Simulation summary

With DFT-PBEsol, we obtain for AgCuInGaSe4 [I-4] a calculated energy gap between occupied and unoccupied states of 0.000 eV.